DFT results

We ran HISS on a Si dangling bond (backed by two C and one N) near the interface of nitrided SiO2 on 4H-SiC(11-20) (0.7 Å into the 4H-SiC from interface 1) (remark: one site in one model; shallow levels aren't counted) and found that its equilibrium charge state for EF = E_VBM of 4H-SiC is 1 e and its thermodynamically stable charge state with the Fermi level at the 4H-SiC CBM is -1 e.